Calculated properties

Calculations on an ordered alloy formed by replacing 1 out of every 16 Ru atoms with Co in elemental ruthenium (Ru) (space group P6_3/mmc) (electrically neutral P-6m2 cell of Ru15Co, tensile test along [0001], fully relaxed apart from the imposed strain) with r2SCAN meta-GGA yield a length of the most stretched Ru–Ru bond at 9.3% tensile strain of 2.855 Å, a length of the most stretched Ru–Ru bond at 10% tensile strain of 2.893 Å and a length of the most stretched Ru–Ru bond at 12.5% tensile strain of 3.027 Å.